Simulation summary

* CrP2 (space group C2/m): DFT (r2SCAN) ρ 5.04 g cm⁻³, energy above the lowest-energy combination of other phases 77 meV/atom, E_coh 3.77 eV atom⁻¹, total density of states (TDOS) at E_F 0.20 per eV per atom